Simulation summary

Sb2S3, sheet, -0.8% uniaxial strain along a shortest lattice vector; HSE06@PBE; E_vac − E_VBM 6.2 eV
WMoS4, sheet, +1% biaxial strain in its plane; PBE0@PBE; E_vac − E_VBM 6.3 eV
ordered W0.5Mo0.5Te2, isolated sheet; GGA-PBE; E_vac − E_VBM 4.8 eV
ordered GeSe0.5Te0.5, isolated sheet; r2SCAN+rVV10; E_vac − E_VBM 4.3 eV
ZrAsBr, isolated sheet; HSE06 hybrid DFT (remark: doubtful); E_vac − E_VBM 6.7 eV
TiMo3S6Se2, sheet; HSE06 hybrid DFT (remark: doubtful: the step to a band edge, which was taken from another method's bands, may not hold here); E_vac − E_VBM 6.1 eV
PbI2 (lead iodide), isolated sheet, biaxial strain ε_∥ = +2%; GGA-PBE; E_vac − E_VBM 6.5 eV
ordered In0.5Ga0.5S, isolated sheet, biaxial strain ε_∥ = -0.5%; r2SCAN meta-GGA (remark: doubtful); E_vac − E_VBM 6.8 eV
HfTe2I2, isolated sheet; GGA-PBEsol; E_vac − E_VBM 5.3 eV
GeBi2Te4, sheet; r2SCAN meta-GGA (remark: doubtful); E_vac − E_VBM 5.4 eV
PtSe2 (platinum selenide), isolated sheet, in the PtS2 lattice; GGA-PBEsol; E_vac − E_VBM 5.3 eV
GeSe, isolated sheet; r2SCAN meta-GGA (remark: doubtful: it relaxed to a cell whose proportions differ from the given one's by over 8%); E_vac − E_VBM 5.1 eV
BSb, isolated sheet; r2SCAN+D3(BJ); E_vac − E_VBM 4.7 eV
ordered Sn0.5Ge0.5S, isolated sheet, in the SnGeSe2 lattice; PBE0@PBE (remark: doubtful); E_vac − E_VBM 5.5 eV
ZrSSe, isolated sheet; HSE03; E_vac − E_VBM 6.2 eV
SnBiSbTe4, isolated sheet, biaxial strain ε_∥ = -1%; GGA-PBEsol; E_vac − E_VBM 4.8 eV
ordered HfS1.5Se0.5, isolated sheet; HSE06 hybrid DFT; E_vac − E_VBM 6.7 eV
BePS3, sheet; revPBE; E_vac − E_VBM 5.9 eV
SnPbSSe, isolated sheet, biaxial strain ε_∥ = +2.25%; HSE06@PBE (remark: doubtful); E_vac − E_VBM 4.0 eV
MgCdI4, sheet; GGA-PBEsol; E_vac − E_VBM 6.3 eV
W2MoSe6 (tungsten molybdenum selenide), isolated sheet, in the W2MoS6 lattice; HSE06@PBE; E_vac − E_VBM 5.2 eV
NiV2O6, sheet, +0.5% biaxial strain in its plane; GGA-PBEsol; E_vac − E_VBM 6.0 eV
MoSe2 (molybdenum selenide), isolated sheet; r2SCAN meta-GGA; E_vac − E_VBM 5.6 eV
SnSSe, isolated sheet, biaxial strain ε_∥ = +3%; HSE06@PBE (remark: doubtful); E_vac − E_VBM 6.8 eV